{"compound": "Ge(110) with a monolayer of H (one on each outermost Ge atom)", "system": "etch step (*Ge)(*GeH)2GeBr + H2O(g) → (*Ge)(*GeH)GeBr(OH) + *GeH2 (H2O breaking the Ge-Ge chain bond), simulation box with 1.36 nm² in-plane area", "method": "r2SCAN+rVV10", "μ_⊥(TS) − μ_⊥(initial surface) per cell, positive toward the vacuum [e Å]": 0.18, "q_Hirshfeld(reacting O, TS) [e]": -0.19, "q_Hirshfeld(reacting H, TS) [e]": 0.03, "change Δp in the outward component of the cell's electric dipole moment from the starting surface to the final state with products adsorbed [e Å]": 0.07}
{"compound": "Si(110) with a monolayer of H (one on each outermost Si atom)", "system": "etch step H2O2(g) → H2O (near the surface, with no covalent bond to it) + O (on the site's own Si and its neighbour H), with the surface's Si-H (the named bond) parted (the first reaction of H2O2 near the Si-H end group's bond of (*Si)(*SiH)2SiH), simulation box with 1.25 nm² in-plane area", "method": "r2SCAN+rVV10", "μ_⊥(TS) − μ_⊥(initial surface) per cell, positive toward the vacuum [e Å]": -0.11, "q_Hirshfeld(reacting H, TS) [e]": 0.00, "change Δp in the outward component of the cell's electric dipole moment from the starting surface to the final state with products adsorbed [e Å]": 0.01}
{"compound": "(110) surface of GaP, otherwise clean", "system": "reaction SiH3* → SiH2* + H* (decomposition of an adsorbed fragment; the group's H moves to a surface Ga atom that is two bonds from its site, and its Si atom bonds to a surface P atom that is three or more bonds from its site) at two bonded surface atoms (Ga-SiH3 and P-H), simulation box cross-sectional area: 1.25 nm2", "method": "r2SCAN+rVV10", "change in the slab's outward dipole per supercell on going from the initial surface to the saddle point [e Å]": 0.11, "surface-normal dipole change per cell (outward positive), from the surface before the step to the adsorbed products [e Å]": 0.14}
{"compound": "hydrogen-passivated Si0.5Ge0.5(100)-2×1 surface with a single H bonded to every dimer atom", "system": "etch step (*Si)GeH3 + *Ge-H → *Si + *Ge + GeH4(g) (GeH4 leaving, with a neighbour's H; once the site has reacted with 2 H2), surface Ge with pre-reaction bonds to H of 1.53, 1.53 and 1.54 Å and to Si of 2.40 Å, of which the 2.40 Å one breaks, lateral cell area 1.22 nm²", "method": "r2SCAN+rVV10", "remark": "one random arrangement of the alloy", "μ_⊥(TS) − μ_⊥(initial surface) per cell, positive toward the vacuum [e Å]": 0.04, "q_Hirshfeld(reacting Si, TS) [e]": 0.01, "q_Hirshfeld(reacting H, TS) [e]": -0.07}
{"compound": "hydroxylated α-Al2O3(0001), with 15.3 bridging OH per nm²", "system": "reaction O-H* + AlMe2Cl → O-AlMe2* + HCl (first ligand exchange), simulation box cross-sectional area: 1.37 nm2", "method": "r2SCAN+rVV10", "remark": "the saddle may be that of another motion", "change in the slab's outward dipole per supercell on going from the initial surface to the saddle point [e Å]": -0.87}
{"compound": "4H-SiC(0001) slab whose top-layer Si atoms are each capped with a single H", "system": "etch step (*C)3Si• + Br2(g) → (*C)3SiBr + Br(g) (the dangling bond taking Br from Br2), simulation box with 0.98 nm² in-plane area", "method": "r2SCAN+rVV10", "remark": "on the hexagonally stacked one of this polytype's two terraces", "dipole moment change Δμ_z per cell (z pointing out of the surface, after minus before the step, any volatile product removed) [e Å]": -0.08}
{"compound": "hydroxylated bixbyite Y2O3(111), with 3.1 bridging OH per nm²", "system": "reaction O-H* + O-Y(MeCp)2* → (O)2Y(MeCp)* + MeCpH (later ligand exchange; following O-H* + Y(MeCp)3 → O-Y(MeCp)2* + MeCpH; the grafted Y is bonded to one O and one OH of the surface), simulation box cross-sectional area: 1.94 nm2", "method": "r2SCAN+rVV10", "change in the slab's outward dipole per supercell on going from the initial surface to the saddle point [e Å]": 0.38, "net charge on the reacting O atom from Hirshfeld population analysis of the transition state [e]": -0.47, "net charge on the reacting H atom from Hirshfeld population analysis of the transition state [e]": 0.04, "net charge on the reacting Y atom from Hirshfeld population analysis of the transition state [e]": 0.72}
{"compound": "F/NH-terminated β-Si3N4(0001) (6.0 F/nm², 6.0 NH/nm²)", "system": "etch step (*N)2SiF2 + CH3F(g) → (*N)SiF3 + *N(CH3) (CH3F breaking the Si-N back bond; once the site has reacted with 1 HF; the site also has a dative bond to *NH2), simulation box with 1.50 nm² in-plane area", "method": "r2SCAN+rVV10", "μ_⊥(TS) − μ_⊥(initial surface) per cell, positive toward the vacuum [e Å]": 0.49, "change Δp in the outward component of the cell's electric dipole moment from the starting surface to the final state with products adsorbed [e Å]": 0.10}
{"compound": "hydroxylated m-HfO2(001) with 7.6 bridging OH per nm²", "system": "reaction O-H* + (O)2SiCl2* → (O)3SiCl* + HCl (later ligand exchange; following O-H* + SiCl4 → O-SiCl3* + HCl and then O-H* + O-SiCl3* → (O)2SiCl2* + HCl; the grafted Si is bonded to three O of the surface), simulation box cross-sectional area: 1.06 nm2", "method": "r2SCAN+rVV10", "change in slab dipole per cell along the outward normal from before to after the step, once any volatile product has left [e Å]": 0.15}